Simulation summary

La2IrPt (space group P-3m1); r2SCAN; main component V<sub>zz</sub> of the EFG tensor at La 13.5 ×10²¹ V/m²; La-site field-gradient asymmetry parameter 0.00; La quadrupolar coupling magnitude 67.1 MHz; highest zero-field quadrupole resonance frequency of the La nuclei 14.4 MHz
La<sub>6</sub>P<sub>5</sub>S (space group C2/m, #12); r2SCAN+rVV10; main component V<sub>zz</sub> of the EFG tensor at S 0.03 ×10²¹ V/m²
CsBiSnBr<sub>6</sub> (space group P312, #149); r2SCAN+rVV10; main component V<sub>zz</sub> of the EFG tensor at Cs -0.48 ×10²¹ V/m²; Cs-site field-gradient asymmetry parameter 0.00; Cs quadrupolar coupling magnitude 0.040 MHz; highest zero-field quadrupole resonance frequency of the Cs nuclei 0.009 MHz; main component V<sub>zz</sub> of the EFG tensor at Bi -1.59 ×10²¹ V/m²; Bi-site field-gradient asymmetry parameter 0.00
Ba<sub>2</sub>CoCl<sub>6</sub> (space group P2<sub>1</sub>/c, #14); r2SCAN+U+rVV10; main component V<sub>zz</sub> of the EFG tensor at Co 8.35 ×10²¹ V/m²; Co-site field-gradient asymmetry parameter 0.08; Co quadrupolar coupling magnitude 84.8 MHz; highest zero-field quadrupole resonance frequency of the Co nuclei 18.2 MHz
Y<sub>3</sub>SiS<sub>2</sub> (space group Immm, #71); r2SCAN; main component V<sub>zz</sub> of the EFG tensor at Si 0.66 ×10²¹ V/m²; Si-site field-gradient asymmetry parameter 0.28; main component V<sub>zz</sub> of the EFG tensor at S 0.66 ×10²¹ V/m²; S-site field-gradient asymmetry parameter 0.68; S quadrupolar coupling magnitude 1.11 MHz; highest zero-field quadrupole resonance frequency of the S nuclei 0.597 MHz
PbMn(SeO<sub>4</sub>)<sub>2</sub> (space group R32, #155); r2SCAN+U; main component V<sub>zz</sub> of the EFG tensor at Se -0.69 ×10²¹ V/m²; Se-site field-gradient asymmetry parameter 0.00
SnSbSe<sub>3</sub> (space group P2<sub>1</sub>/m, #11); r2SCAN+rVV10; main component V<sub>zz</sub> of the EFG tensor at Sn 1.11 ×10²¹ V/m²; Sn-site field-gradient asymmetry parameter 0.50; main component V<sub>zz</sub> of the EFG tensor at Sb -1.95 ×10²¹ V/m²; Sb-site field-gradient asymmetry parameter 0.86; Sb quadrupolar coupling magnitude 25.6 MHz; highest zero-field quadrupole resonance frequency of the Sb nuclei 6.92 MHz
FePd<sub>5</sub>As (space group P4/mmm, #123); r2SCAN; main component V<sub>zz</sub> of the EFG tensor at Fe 3.67 ×10²¹ V/m²; Fe-site field-gradient asymmetry parameter 0.00; main component V<sub>zz</sub> of the EFG tensor at As 0.45 ×10²¹ V/m²; As-site field-gradient asymmetry parameter 0.00; As quadrupolar coupling magnitude 3.37 MHz; highest zero-field quadrupole resonance frequency of the As nuclei 1.69 MHz
MnGaCr4S8 (space group F-43m); r2SCAN; main component V<sub>zz</sub> of the EFG tensor at Mn 0.00 ×10²¹ V/m²; main component V<sub>zz</sub> of the EFG tensor at Ga 0.00 ×10²¹ V/m²; main component V<sub>zz</sub> of the EFG tensor at Cr -0.78 ×10²¹ V/m²; Cr-site field-gradient asymmetry parameter 0.00; Cr quadrupolar coupling magnitude 2.83 MHz; highest zero-field quadrupole resonance frequency of the Cr nuclei 1.41 MHz
LiSb<sub>3</sub>O<sub>8</sub> (space group P2<sub>1</sub>/c, #14); r2SCAN; main component V<sub>zz</sub> of the EFG tensor at Li -0.063 ×10²¹ V/m²; Li-site field-gradient asymmetry parameter 0.63; Li quadrupolar coupling magnitude 0.061 MHz; highest zero-field quadrupole resonance frequency of the Li nuclei 0.033 MHz
BaSnP2 (space group I-42d); r2SCAN+rVV10; main component V<sub>zz</sub> of the EFG tensor at P 6.90 ×10²¹ V/m²; P-site field-gradient asymmetry parameter 0.86
Ti<sub>3</sub>InCN (space group P-3m1, #164); r2SCAN; main component V<sub>zz</sub> of the EFG tensor at N 0.09 ×10²¹ V/m²; N-site field-gradient asymmetry parameter 0.00; N quadrupolar coupling magnitude 0.045 MHz; highest zero-field quadrupole resonance frequency of the N nuclei 0.034 MHz
Zr<sub>3</sub>Co<sub>8</sub>Al (space group R3m, #160); r2SCAN; main component V<sub>zz</sub> of the EFG tensor at Al -0.19 ×10²¹ V/m²; Al-site field-gradient asymmetry parameter 0.00; Al quadrupolar coupling magnitude 0.680 MHz; highest zero-field quadrupole resonance frequency of the Al nuclei 0.204 MHz
La<sub>2</sub>Rh<sub>3</sub>PtGe<sub>4</sub> (space group P-4m2, #115); r2SCAN; main component V<sub>zz</sub> of the EFG tensor at La 3.76 ×10²¹ V/m²; La-site field-gradient asymmetry parameter 0.05; La quadrupolar coupling magnitude 18.7 MHz; highest zero-field quadrupole resonance frequency of the La nuclei 4.02 MHz
thiospinel Lu<sub>2</sub>FeS<sub>4</sub>; r2SCAN; main component V<sub>zz</sub> of the EFG tensor at Lu 3.19 ×10²¹ V/m²; Lu-site field-gradient asymmetry parameter 0.58; Lu quadrupolar coupling magnitude 269 MHz; highest zero-field quadrupole resonance frequency of the Lu nuclei 55.7 MHz; main component V<sub>zz</sub> of the EFG tensor at Fe 17.8 ×10²¹ V/m²; Fe-site field-gradient asymmetry parameter 0.00
Mn<sub>2</sub>Co<sub>2</sub>NiRhAl<sub>2</sub> (space group P-4m2, #115); r2SCAN; main component V<sub>zz</sub> of the EFG tensor at Mn -1.17 ×10²¹ V/m²; Mn-site field-gradient asymmetry parameter 0.95; Mn quadrupolar coupling magnitude 9.30 MHz; highest zero-field quadrupole resonance frequency of the Mn nuclei 2.48 MHz; main component V<sub>zz</sub> of the EFG tensor at Ni 0.06 ×10²¹ V/m²; Ni-site field-gradient asymmetry parameter 0.00